First-principles data

compound & space group & functional & formation enthalpy [eV/atom] \\
\hline
CaGd2Te4 & P2/m & r2SCAN+rVV10 & -1.71 \\